Formula, Case, Functional, Remark, Result
SiH3Cl* → SiH2Cl* + H* on Si-terminated C54-TiSi2(111) (8.8 preadsorbed Si/nm²), lateral cell area: 1.36 nm², optB88-vdW//rev-vdW-DF2, not checked against measurements, ΔrE for separately adsorbed species -0.45 eV
aqueous-phase reaction between Cl2 and In(OH)2(PH2)(H2O) forming PH2Cl and InCl(OH)2(H2O), "1 M undissociated species in pure water, implicit solvent only", DLPNO-CCSD(T)/CBS//B3LYP-D4 plus ωB97M-V/SMD solvation, checked against only a few measurements, ΔG at 25 °C -252.8 kJ mol⁻¹
gaseous ZnEt(OiPr), name: ethyl(isopropoxo)zinc, r²SCAN-D4//ωB97X-D3(BJ), not checked against measurements; the ion is at best metastable, electron affinity (adiabatic) 0.00 eV; anion VDE 0.92 eV
self-trapped holes (a peroxide at charge +2) in amorphous InGaZnO4, "on atoms within a few Å of an O site at the top of the valence band, originally bonded to Zn at 1.89 Å, Zn at 1.98 Å, Zn at 2.00 Å, Zn at 2.00 Å", r2SCAN, "a learned potential made the glass; not checked against measurements, and a related check on crystals missed; a single hole may be bound too weakly; one site in one model; the holes would rather be in the valence band", effective Hubbard correlation energy U of the defect -0.05 eV